Simulation summary

unmodified platinum (111), ordered monolayer of the phosphonic acid C11H25O3P (R-PO(OH)2 → RPO3H* + ½ H2, R = undecyl) by rev-vdW-DF2 (remark: not checked against measurements; a small difference, which magnifies errors) => reaction energy per additional molecule as coverage goes from 3.75 to 4.28 nm⁻² (negative if favourable) -1.3 eV
unmodified iridium (111), ordered monolayer of the thiol C11H24OS (R-SH → RS* + ½ H2, R = 11-hydroxyundecyl) by r2SCAN+rVV10 on rev-vdW-DF2 geometries (remark: not checked against measurements; a thicker slab probably binds a little more strongly; a small difference, which magnifies errors) => reaction energy per additional molecule as coverage goes from 3.93 to 4.49 nm⁻² (negative if favourable) -2.7 eV, reaction energy per additional molecule as coverage goes from 4.49 to 5.24 nm⁻² (negative if favourable) -1.1 eV
unmodified tantalum (110), ordered monolayer of the thiol C7H8S (R-SH → RS* + ½ H2, R = benzyl) by BEEF-vdW on rev-vdW-DF2 geometries (remark: not checked against measurements; a small difference, which magnifies errors; at one density or more, a packing with broken molecules is lower, so the layer may not last) => reaction energy per additional molecule as coverage goes from 4.35 to 5.21 nm⁻² (negative if favourable) -0.5 eV
bare TiN(100) surface, ordered monolayer of the phosphonic acid C11H25O4P (R-PO(OH)2 → RPO3H* + ½ H2, R = 11-hydroxyundecyl) by optB88-vdW on rev-vdW-DF2 geometries (remark: not checked against measurements; a small difference, which magnifies errors) => reaction energy per additional molecule as coverage goes from 3.20 to 3.74 nm⁻² (negative if favourable) -5.3 eV, reaction energy per additional molecule as coverage goes from 3.74 to 4.48 nm⁻² (negative if favourable) -4.9 eV
hydroxylated rutile SnO2(110), with 4.7 terminal OH and 4.7 bridging OH per nm², ordered monolayer of the silanetriol C10H7F17O3Si (O-H* + R-Si(OH)3 → O-Si(OH)2R* + H2O, R = 1H,1H,2H,2H-perfluorodecyl) by BEEF-vdW on rev-vdW-DF2 geometries (remark: not checked against measurements; sensitive to the slab's thickness; the silanes aren't cross-linked; a small difference, which magnifies errors) => reaction energy per additional molecule as coverage goes from 2.33 to 3.11 nm⁻² (negative if favourable) -1.2 eV
bare θ-TaN(0001), Ta termination, ordered monolayer of the phosphonic acid C12H27O3P (R-PO(OH)2 → RPO3H* + ½ H2, R = dodecyl) by BEEF-vdW on rev-vdW-DF2 geometries (remark: not checked against measurements; the uncoated surface has a lower, rebuilt form; a small difference, which magnifies errors; at one density or more, a head's P has sunk onto the metal, so it's no plain phosphonate; at one density or more, a packing with broken molecules is lower, so the layer may not last; at one density or more, a proton has passed between the heads, so the equation gives their average form; at one density or more, a packing that reacted further is lower, so the layer may not last) => reaction energy per additional molecule as coverage goes from 3.36 to 3.84 nm⁻² (negative if favourable) -5.0 eV
unmodified aluminum (111), ordered monolayer of the phosphonic acid C6H7O3P (R-PO(OH)2 → RPO3H* + ½ H2, R = phenyl) by BEEF-vdW on rev-vdW-DF2 geometries (remark: not checked against measurements; a thicker slab binds a little more weakly; a small difference, which magnifies errors) => reaction energy per additional molecule as coverage goes from 3.63 to 4.15 nm⁻² (negative if favourable) -1.5 eV, reaction energy per additional molecule as coverage goes from 4.15 to 4.84 nm⁻² (negative if favourable) -1.3 eV
unmodified tungsten (110), ordered monolayer of the phosphonic acid C6H2F5O3P (R-PO(OH)2 → RPO3H* + ½ H2, R = pentafluorophenyl) by optB88-vdW on rev-vdW-DF2 geometries (remark: not checked against measurements; a small difference, which magnifies errors) => reaction energy per additional molecule as coverage goes from 2.83 to 3.54 nm⁻² (negative if favourable) -4.0 eV, reaction energy per additional molecule as coverage goes from 3.54 to 4.04 nm⁻² (negative if favourable) -4.5 eV
bare NiAl(110) surface, ordered monolayer of the carboxylic acid C5H10O2 (R-COOH → RCOO* + ½ H2, R = butyl) by r2SCAN+rVV10 on rev-vdW-DF2 geometries (remark: not checked against measurements; a small difference, which magnifies errors) => reaction energy per additional molecule as coverage goes from 3.46 to 4.33 nm⁻² (negative if favourable) -1.9 eV
pristine (110) surface of rutile TiO2, ordered monolayer of the phosphonic acid C12H11O3P (R-PO(OH)2 → RPO3H* + H*, R = biphenyl-4-yl, H* on a surface anion) by rev-vdW-DF2 (remark: not checked against measurements; sensitive to the slab's thickness; a small difference, which magnifies errors; at one density or more, protons moved, so the layer isn't quite the equation's product) => reaction energy per additional molecule as coverage goes from 2.61 to 3.49 nm⁻² (negative if favourable) -2.5 eV
OH/NH-terminated β-Si3N4(0001) (6.0 and 6.0 nm⁻², respectively), ordered monolayer of the silanetriol C7H10O3Si (O-H* + R-Si(OH)3 → O-Si(OH)2R* + H2O, R = benzyl) by BEEF-vdW on rev-vdW-DF2 geometries (remark: not checked against measurements; the silanes aren't cross-linked; the uncoated surface has a lower, rebuilt form; a small difference, which magnifies errors) => reaction energy per additional molecule as coverage goes from 2.00 to 4.00 nm⁻² (negative if favourable) -0.1 eV
unmodified cobalt (0001), ordered monolayer of the thiol C12H10S (R-SH → RS* + ½ H2, R = biphenyl-4-yl) by BEEF-vdW on rev-vdW-DF2 geometries (remark: not checked against measurements; a small difference, which magnifies errors) => reaction energy per additional molecule as coverage goes from 3.17 to 3.81 nm⁻² (negative if favourable) -2.0 eV, reaction energy per additional molecule as coverage goes from 3.81 to 4.76 nm⁻² (negative if favourable) -1.3 eV
bare hexagonal La2O3(0001), ordered monolayer of the phosphonic acid C18H39O3P (R-PO(OH)2 → RPO3H* + H*, R = octadecyl, H* on a surface anion) by optB88-vdW on rev-vdW-DF2 geometries (remark: not checked against measurements; a small difference, which magnifies errors; at one density or more, protons moved, so the layer isn't quite the equation's product; at one density or more, includes a rearrangement of the surface) => reaction energy per additional molecule as coverage goes from 2.99 to 3.74 nm⁻² (negative if favourable) -5.4 eV, reaction energy per additional molecule as coverage goes from 3.74 to 4.99 nm⁻² (negative if favourable) -0.5 eV
bare RuAl(110) surface, ordered monolayer of the carboxylic acid C7H5F9O2 (R-COOH → RCOO* + ½ H2, R = 1H,1H,2H,2H-perfluorohexyl) by optB88-vdW on rev-vdW-DF2 geometries (remark: not checked against measurements; r2SCAN+rVV10's magnetism here may be an artefact; a small difference, which magnifies errors) => reaction energy per additional molecule as coverage goes from 2.28 to 2.66 nm⁻² (negative if favourable) -1.7 eV, reaction energy per additional molecule as coverage goes from 2.66 to 3.19 nm⁻² (negative if favourable) -2.3 eV